compound, space group, system, theory, "fault-induced potential step ΔV (electron potential energy), crossing towards the cation face [eV]"
cubic aluminum antimonide AlSb, F-43m, "three-layer (111) twin lamella, both boundaries taken together", HSE06 on r2SCAN geometries, 0.008
SiC, P63mc, "stacking fault (3,2) on (0001), 4H polytype, Zhdanov numbers counted towards the Si face", LDA on r2SCAN geometries, -0.062
hexagonal zinc oxide ZnO, P6_3mc, (0001) extrinsic stacking fault, LDA on r2SCAN geometries, -0.219